First-principles data

| crystal | symmetry | case | theory | remark | result |
|---|---|---|---|---|---|
| GaNi$_{3}$Pd$_{4}$ | I4/mmm | - | PBEsol+DMFT | - | largest lasting magnetic moment of any d shell in the paramagnetic regime 0.665 Bohr magnetons; largest instantaneous d-shell magnetic moment 1.058 Bohr magnetons; mass enhancement factor 3.098 |
| V$_{2}$NiCoSb$_{4}$ | P-31m | - | PBEsol+DMFT | - | largest lasting magnetic moment of any d shell in the paramagnetic regime 0.709 Bohr magnetons; largest instantaneous d-shell magnetic moment 2.121 Bohr magnetons; mass enhancement factor 1.553 |
| FeC$_{6}$Ge$_{2}$N$_{6}$ | P-3 | at a pressure of 1 GPa | PBEsol+DMFT | - | largest lasting magnetic moment of any d shell in the paramagnetic regime 0.046 Bohr magnetons; largest instantaneous d-shell magnetic moment 1.440 Bohr magnetons |
| L12 Co$_{3}$Ta | Pm-3m | [111] axis strained uniaxially by -3% | PBEsol+DMFT | - | largest lasting magnetic moment of any d shell in the paramagnetic regime 0.200 Bohr magnetons; largest instantaneous d-shell magnetic moment 1.432 Bohr magnetons; mass enhancement factor 1.466 |
| delta-Ni$_{3}$Ta | - | [100] axis strained uniaxially by +2% | PBEsol+DMFT | - | largest lasting magnetic moment of any d shell in the paramagnetic regime 0.070 Bohr magnetons; largest instantaneous d-shell magnetic moment 1.036 Bohr magnetons; mass enhancement factor 1.273 |
| GaZnV | P6$_{3}$/mmc | - | PBEsol+DMFT | - | largest lasting magnetic moment of any d shell in the paramagnetic regime 1.338 Bohr magnetons; largest instantaneous d-shell magnetic moment 2.329 Bohr magnetons; mass enhancement factor 2.594 |
| Al$_{3}$Ni$_{2}$Ru | P-3m1 | (11-20) in-plane biaxial strain of +0.75% | PBEsol+DMFT | - | largest lasting magnetic moment of any d shell in the paramagnetic regime 0.097 Bohr magnetons; largest instantaneous d-shell magnetic moment 1.354 Bohr magnetons; mass enhancement factor 1.197 |
| CrOF$_{2}$ | P4/mmm | - | PBEsol+DMFT | not the ground state | largest lasting magnetic moment of any d shell in the paramagnetic regime 1.912 Bohr magnetons; largest instantaneous d-shell magnetic moment 2.320 Bohr magnetons |